non-crystalline In2O3, reaction In-O + H2 → In-H + H-O of one molecule with one In-O bond, one typical site with d(In–O) = 2.23 Å, CN(attacked In) = 6 O, CN(leaving O) = 4 In, ∠In–O–In = 101°, 103° and 114° to this bond / PBE0-D3(BJ) on r²SCAN+rVV10 geometries (remark: a learned potential made the glass) / calculated gap of the cell at Γ (before the molecule comes) 2.91 eV / calculated gap of the cell at Γ (with the molecule beside it, before it reacts) 2.97 eV
amorphous ternary oxide containing indium and zinc in a mole ratio of 2 to 1, O atom (neighbours Zn at 1.92 Å (which has 3 O), In at 2.06 Å (6 O), In at 2.09 Å (4 O); 2.63 Å from the defect) at an O vacancy (charge +2; the missing O was bonded to 3 In; nearest metals In at 2.4 Å, In at 2.5 Å, Zn at 2.8 Å, In at 3.2 Å and In at 3.4 Å) / HSE06 on r²SCAN geometries (remark: such values missed their lab check; a learned potential made the glass; the sign means little, as η is near 1) / quadrupole coupling C_Q of ¹⁷O 6.26 MHz / field-gradient asymmetry η 0.96
α-cristobalite SiO2(101) with 4.9 single silanols per nm², band of the bend of NH bonded to Hf and N (the lower in wavenumber of 2 such; one mode per cell) at the reacting site after the step O-HfCl3* + Me2NNH2 → O-HfCl2(NHNMe2)* + HCl (earlier: HfCl4 binds at O-H and loses Cl as HCl), 1.6 nm² cell / GGA-PBEsol (remark: such values missed their lab check in r2SCAN+rVV10; the product may have lower forms; less sure, as it couples to atoms that were held) / harmonic wavenumber 346 cm-1
Cl-covered monoclinic HfO2(-111), 9.2 Cl atoms/nm², reaction Hf* + 4 Cl* + 4 Htfac(g) → Hf vacancy + Hf(tfac)4(g) + 4 HCl(g) (tfac = trifluoroacetylacetonate) at a top Hf atom (originally bonded to 4 O and 3 Cl), 1.31 nm² surface cell / rev-vdW-DF2//r²SCAN+rVV10 (remark: r2SCAN+rVV10 missed its lab check on which materials etch; includes the strain of a crowded layer; may include a rearrangement of the surface) / overall reaction energy per atom removed 0.03 eV
α-Al2O3 [R-3c], interstitial Ru, charge +3, spin 1/2, about C1 symmetry, nucleus: Al with 6 O at 1.85 to 1.99 Å, 3.37 Å from the atom with the most spin, the lower in isotropic coupling's size of 2 such / HSE (remark: the isotropic part lacks core polarization) / isotropic ²⁷Al hyperfine coupling a 7.92 MHz / axial ²⁷Al hyperfine coupling b (A∥ = a + 2b) 1.23 MHz
clean GaN(10-10) surface, ordered monolayer of the thiol C2H6S (R-SH → RS* + H*, R = ethyl, H* on a surface anion), 3.04 molecules/nm², 1 per cell / r²SCAN+rVV10 on rev-vdW-DF2 geometries (remark: this kind of calculation missed its lab check; such changes were mostly too negative) / change in work function on coating (the step in the vacuum level, with no band bending) -0.27 eV
WC [P-6m2, no. 187], one He atom captured by the C monovacancy, 4 W and 1 C around the helium atom / r²SCAN (remark: not checked against measurements) / binding energy of interstitial He to the vacancy (positive if they attract, without zero-point energy) 1.39 eV / binding energy of interstitial He to the vacancy (positive if they attract, with zero-point energy) 1.43 eV
one extra Ni atom in phosphosilicate glass whose P:Si atomic ratio is 1:8, q = +1 e, Fermi level in mid-gap, arithmetic mean over the global-minimum sites of the cells / PBEsol on r²SCAN geometries (remark: not checked against measurements; the glass is a bond-switching model) / solution energy (against bulk Ni) 2.54 eV / solution energy (against a free Ni atom) -2.92 eV
decomposition of *CH3OH to *CH3 and *OH on CO-modified Mo(110) (CO coverage 7.1 nm⁻²), surface cell area 1.12 nm² / harmonic transition-state theory on rev-vdW-DF2 (remark: this method missed its lab check on clean surfaces' barriers; a lower path, on which other bonds change too, may exist; any barrier to entering the layer is left out) / log10 of the reaction probability per collision from the gas (300 °C, if the layer doesn't block it) -3.5
interstitial-type H defect near the interface of an orthorhombic Hf0.5Zr0.5O2(100) layer on non-crystalline SiO2, 6.2 Å into orthorhombic Hf0.5Zr0.5O2 from interface 2, bonded to 1 O in charge state +1 and to 1 Hf + 1 Zr in charge state -1 / TASK (remark: one site in one model; a metastable level in HSE06; the H stays a proton, with its electrons on the stack's own atoms; its depth differs with its charge; the same calculation in HSE06 missed its lab check) / transition level above valence band of orthorhombic Hf0.5Zr0.5O2 (+1/0) 4.84 eV
amorphous ternary oxide containing gallium and zinc in a mole ratio of 1 to 2, 24 Ga atoms, melt-quench model no. 3, without defects / r²SCAN (remark: not checked against measurements; a learned potential made the glass) / mean initial-state Ga 1s binding-energy shift (of the 23 bonded to 4 O, relative to the mean of all) 0.00 eV
interstitial N at the coincidence interface of NiAl(110) with N-terminated wurtzite AlN(000-1), one solute per 0.93 nm² of interface, lattice-matched at 8:11 surface cells with a 12.4° twist, mismatch strain of 3.7% and -2.7% taken up by AlN / GGA-PBEsol (remark: the same calculation in r2SCAN missed its lab check; an idealized interface, with no sites tried inside the AlN; on the faces it's nearly two separate defects; the conductor would break within itself first) / Rice-Wang change in the work of separation per solute atom (negative if embrittling) (solute on the NiAl fracture surface) 0.03 eV
an O vacancy near the interface of Al2O3 on In-terminated InAs(001), 4.5 Å into the amorphous Al2O3 from interface 2, the lower cation-terminated (001) face of InAs against Al2O3, at a site bonded to 3 Al / r²SCAN (remark: one site in one model; one charge is only metastable; includes a wider rearrangement of the stack; a nearby site is lower; a lower state of another sort isn't counted; a lower structure may be missing; the same calculation in HSE06 missed its lab check) / transition level above valence band of InAs (+2/+1) 2.39 eV / transition level above valence band of InAs (+2/0) 1.28 eV
(2×1)-reconstructed Si(100) surface with each dimer atom capped by a single H, etch step (*Si)2SiI2 + HI(g) → (*Si)SiI3 + *SiH (HI breaking the Si-Si back bond; once the site has reacted with 1 HI), 1.18 nm² surface cell / HSE06-D3(BJ)//r²SCAN+rVV10 (remark: its k-points omit Γ, so the gap may be too wide) / calculated gap of the thin slab with its surface states (before the step) 2.17 eV / highest occupied level of the slab (before the step, relative to vacuum) -5.59 eV / lowest unoccupied level of the slab (before the step, relative to vacuum) -3.43 eV / calculated gap of the thin slab with its surface states (at the transition state) 1.41 eV / calculated gap of the thin slab with its surface states (with the products adsorbed) 2.22 eV
one silicon atom incorporated on the nickel sublattice of NiAl at 1.4 Å below the aluminum-terminated (100) face / r²SCAN+rVV10 on rescaled rev-vdW-DF2 geometries (remark: the same calculation in rev-vdW-DF2 missed its lab check on pure metals; the clean slab may be magnetic; metastable, as the impurity lies over 1 eV lower away from the site) / substitution energy (Si taken from solid Si, Ni returned to ferromagnetic solid Ni) 2.10 eV
pristine (010) facet of Pnma NiSi (smallest lattice constant b), C atom (bonded to O and Co, and to Ni of the surface; one of 2 alike) of intact adsorbed dicobalt hexacarbonyl tert-butylacetylene, adsorbate coverage of 0.44 per nm² / r²SCAN+rVV10 (remark: the thin slab distorts; the surface is metastable, as it has a lower form; partly dissociated, with a bond stretched by over 18%; a bond of the surface opens) / bond length C-O 1.18 Å / bond length C-Co 1.83 Å / bond length C-Ni (to the surface) 1.98 Å / height above the adsorbate-free surface's top heavy atom 1.9 Å
surface-fluorinated monoclinic HfO2(-111) (F coverage: 18.3 atoms/nm²), reaction Hf* + 4 F* + 2 iPrOH(g) → Hf vacancy + HfF2(OiPr)2(g) + 2 HF(g) at a top Hf atom (originally bonded to 6 F; already out on the surface, 6.3 Å from its lattice site), reconstructed surface, 1.31 nm² cell / ωB97M-V//r²SCAN+rVV10 (remark: r2SCAN+rVV10 missed its lab check on which materials etch; the surface has many rebuilt forms, and lower ones may exist; the surface is metastable, as it has a lower form) / overall reaction energy per atom removed 3.27 eV
amorphous La2Si2O7, reaction La-O + HCl → La-Cl + H-O of one molecule with one La-O bond, at one 2.16 Å bond picked for a low product, with the attacked La bonded to 6 O, and the leaving O to 3 La at angles of 127° and 138° to the bond / r²SCAN+rVV10 (remark: this method missed its lab check on reaction energies; a learned potential made the glass; other bonds change too; the search is unsure in glasses with a metal; the molecule falls apart with no barrier; the attacked bond doesn't fully break) / free energy of reaction (each gas at 1 bar, 25 °C) -1.37 eV / free energy of reaction (each gas at 1 bar, 400 °C) -0.82 eV / free energy of reaction (each gas at 1 bar, 900 °C) -0.11 eV
Si dangling bond (backed by two N and one O) with added S near the interface of SiO2 on Si3N4, 0.7 Å deep in a-Si3N4, measured from interface 2 / HSE (remark: one site in one model) / net spin moment (charge state -1) 0.00 μB / length of the S atom's shortest bond, to Si (charge state -1) 1.985 Å / intrinsic atomic orbital (IAO) charge of the S atom (charge state -1) -0.68 e
ZnO, point defect As_O, total spin moment of 0 μB in the +3 charge state and 1 μB in the +2 charge state / DD-r²SCAN (remark: it has rearranged away from the named sites; the same atoms are lower as another defect; one charge is never the lowest (negative U)) / transition level above valence band (+3/+2) 1.63 eV / transition level below conduction band (+3/+2) 1.72 eV
bare W2N(001) crystallizing in the tetragonal β-Mo2N type, ordered monolayer of the amine C4H11N (R-NH2 → RNH2*, R = butyl), 5.46 molecules/nm², 1 per cell / BEEF-vdW on rev-vdW-DF2 geometries (remark: not checked against measurements) / work function of the uncoated surface 4.18 eV
In-Ga-Zn oxide (amorphous, 2:1:3 metal atomic ratio), O atom (bonded to 1 In, 1 Ga and 2 Zn; 2.95 Å from the defect) at an O vacancy (charge 0; the missing O was bonded to 2 In and 1 Zn; nearest metals Zn at 1.3 Å, In at 2.1 Å, In at 2.2 Å, Ga at 2.9 Å and Ga at 3.0 Å) / r²SCAN (remark: not checked against measurements; a learned potential made the glass; with the core hole its sign may differ) / initial-state O 1s binding-energy shift (relative to its element's mean in the defect-free film) -0.48 eV / initial-state O 1s binding-energy shift (relative to the same atom without the defect) -0.03 eV
the reaction CH3OH* → CH2OH* + H* on Ru(10-15) precovered with 5.9 C2H5 per nm², 1.35 nm² cell / harmonic transition-state theory on rev-vdW-DF2 (remark: this method missed its lab check on clean surfaces' barriers; the layer has a lower arrangement that the search missed; the barrier may be too high, as the path starts above the reactants' lowest state; the layer rearranges into a higher form than its reference, and a lower one may exist; the search may have missed a lower arrangement of the layer) / log10 of the forward rate constant in s⁻¹ (200 °C) 2.0 / log10 of the forward rate constant in s⁻¹ (300 °C) 3.8 / log10 of the forward rate constant in s⁻¹ (400 °C) 5.0 / log10 of the reaction probability per collision from the gas (300 °C, if the layer doesn't block it) -8.8
HCOOH* → HCO* + OH* step on acac-precovered Ir(211) (1.6 acac nm⁻²), 1.82 nm² cell, acac: acetylacetonate / r²SCAN+rVV10//rev-vdW-DF2 (remark: the same calculation in rev-vdW-DF2 missed its lab check on clean surfaces' barriers; the layer rearranges into a lower form than its reference; the layer has a lower arrangement that the search missed; counts from the reactant's rearranged layer; the top may be too high, as its layer is in a higher form than the reactant's; the search may have missed a lower arrangement of the layer) / activation barrier from the adsorbed reactant 0.66 eV